Simulation summary

formula; space group; case; method; remark; result
rhombohedral Bi3La8SeTe4; R-3m; neutral vacant La site (next to 3 Bi and 3 Te), cell size N_atoms = 32; HSEsol; -; D(E) averaged from about 0.4 eV below to about 0.4 eV above EF 0.374 states/eV per atom
tetragonal BaMoO4; -; Cd-for-Mo substitution, sublattice concentration 1/4; PBEsol; -; substitution energy E_sub 12.77 eV
orthorhombic I3Mo; Pmmn; neutral interstitial Mo, cell size N_atoms = 32; LDA; -; "net spin magnetic moment per cell 0.000 μ_B; largest local magnetic moment (spin contribution) 2.332 μ_B"
tetragonal CuNb5Pt4; P4/mmm; (1 1 0) face, slab thickness = 7.9 Å; HSE06; -; electron work function 4.39 eV
triclinic Ag2BaBi2; P-1; In-for-Ag substitution (6-fold site), sublattice concentration 1/12; MACE-MPA-0 (machine-learned potential); -; substitution energy E_sub 0.18 eV
triclinic AlGa3N2P2; P1; neutral vacant P site (site 4 of 4), relative to the pure elements, supercell of 32 atoms; PBEsol; doubtful: it relaxed to a cell whose proportions differ from the given one's by over 8%; defect formation energy 2.13 eV
Ni2Si; -; slab model of the (100) surface, thickness ≈ 8 Å; PBEsol+DMFT; -; computed VBM–CBM gap 0.00 eV
triclinic Fe2O14P4Pb; P-1; -; mBEEF; not the ground state; "computed widest gap in the density of states around EF 1.615 eV; computed energy separation between the highest filled and lowest empty states 1.615 eV"
tetragonal AgBa2Sn4Zn3; P-4m2; neutral interstitial Sn, relative to the pure elements, supercell of 30 atoms; SG4; doubtful: it includes the strain energy of another functional's geometry; defect formation energy 1.41 eV
tetragonal Ca2Cs2PSb; P4mm; -; HSE06; -; computed VBM–CBM gap 2.24 eV
hexagonal Al2Fe3Si; P6_3/mmc; -; PBEsol; -; cell volume per atom 12.0 Å³/atom
trigonal BiCl6CoTl; P312; (11-20) face, slab thickness = 10.0 Å; PBEsol; -; magnetic moment 0.33 μB/atom
Co3Nb; -; slab model of the (0001) surface, about 14 Å thick, with copper in place of the outermost cobalt; PBEsol; -; electron work function 4.91 eV
hexagonal Ge3Ti5; P6_3/mcm; Au-for-Ti substitution (15-fold site), sublattice concentration 1/20; vdW-DF3-opt1; -; D(E) averaged from about 0.4 eV below to about 0.4 eV above EF 0.761 states/eV per atom
SrRh2As2; P21/c; (001) surface, 16.7 Å film; HSE06; doubtful: it includes the strain energy of another functional's geometry; surface energy 0.92 J/m^2
monoclinic ordered Mg0.2Hg0.8Te; Cm; neutral interstitial Mg, cell size N_atoms = 30; r2SCAN; -; greatest distance moved by any host atom 0.718 Å
tetragonal CuRh4Zn3; I4/mmm; -; SOGGA; -; D(E) averaged from about 0.4 eV below to about 0.4 eV above EF 1.132 states/eV per atom
tetragonal Al9NiRu2Ti4; P4mm; neutral vacant Ru site (site 1 of 2), cell size N_atoms = 32; HSE06; -; D(E) averaged from about 0.4 eV below to about 0.4 eV above EF 0.495 states/eV per atom
orthorhombic BiFrPb; Imm2; (0 1 0) face, slab thickness = 10.8 Å; PET-MAD-S 1.6 (machine-learned potential); -; surface energy 0.20 J/m^2
rhombohedral AuBi6Pd; R-3; (11-20) face, slab thickness = 7.0 Å; r2SCAN; doubtful: the cells may differ in a second way, such as a distortion that only some of them made, so their differences needn't come from the stated change; surface energy 0.38 J/m^2
rhombohedral BiO6ScSr2; R-3; (11-20) face, slab thickness = 8.7 Å; vdW-DF; doubtful: it includes the strain energy of another functional's geometry; surface energy 1.15 J/m^2
trigonal F6InMoZn; P312; -; r2SCAN+rVV10; -; "direction-averaged hole mass mh (harmonic mean) 3.756 m0; largest local magnetic moment (spin contribution) 1.982 μ_B"
Nb2Sn3S7Se3; Cm; sheet, 2 layers; r2SCAN; -; CBM depth below vacuum 5.58 eV
tetragonal Cd4FeOSe4; I-4; -; r2SCAN; -; formation energy -0.72 eV atom⁻¹